DFT results

r2SCAN meta-GGA run on Cr2 Na1 O8 Rb3 (space group P3̄m1) finished: first-neighbor distance r(Cr–O) = 1.62 Å, first-neighbor distance r(Na–O) = 2.41 Å, first-neighbor distance r(Rb–O) = 2.77 Å
r2SCAN meta-GGA run on Cd1 Mo1 O6 Ra2 (space group Fm3̄m) finished: first-neighbor distance r(Mo–O) = 1.93 Å, first-neighbor distance r(Cd–O) = 2.30 Å, first-neighbor distance r(Ra–O) = 2.99 Å